## InGaS2 (space group R3m), Sn substituting for Ga, 1 in 7
PBE+D3(BJ) results
substitutional energy: 1.4 eV

## Sn3ZrSe8 (space group P-3m1), substitutional sulfur impurity at the selenium site (S_{Se}) (next to 3 Sn), 1 in every 24 substituted
PET-OMAD-S+D3(BJ) (machine-learned potential) results
substitutional energy: -0.3 eV

## Ba2AgAuBi2 (space group P-6m2), Mg substituting for Au, 1 in 4
PET-OMat-S+D3(BJ) (machine-learned potential) results
substitutional energy: 0.3 eV

## rhombohedral Al4C3 (space group R-3m), P substituting for C (5-fold site), 1 in 12
PBE results
remark: doubtful
substitutional energy: 1.8 eV

## TiSnS3Se (space group P3m1), Zr substituting for Ti (next to 3 S and 3 Se), 1 in 6
r2SCAN+D3(BJ) results
substitutional energy: -0.9 eV

## Sn3S2Se4 (space group P3m1), substitutional antimony impurity at the selenium site (Sb_{Se}) (site 4 of 4), 1 in every 16 substituted
PBE+D3 results
remark: doubtful: it includes the strain energy of another functional's geometry
substitutional energy: 1.4 eV

## orthorhombic mercuric oxide, substitutional nitrogen impurity at the oxygen site (N_{O}), 1 in every 16 substituted
SevenNet-0+D3(BJ) (machine-learned potential) results
substitutional energy: 3.3 eV

## ordered CdSe0.75S0.25 (space group P-43m), substitutional indium impurity at the cadmium site (In_{Cd}), 1 in every 16 substituted
LDA results
remark: doubtful: it includes the strain energy of another functional's geometry
substitutional energy: 0.6 eV